DFT results

Q: What does rev-vdW-DF2 give for the reaction Cu(Me-amd)* → Cu* + Me-amd* on Al-terminated θ-CuAl2(001) precovered with 2.2 Me-amd per nm² (1.83 nm² cell, Me-amd: N,N'-dimethylacetamidinate) (remark: the layer has a lower arrangement that the search missed; the saddle has no imaginary mode on a rigid slab; the surface itself rearranges)?
A: The r(Cu···N) of the scissile bond in the transition structure is 2.50 Å and the ZPVE correction to the forward barrier height is 0.00 eV.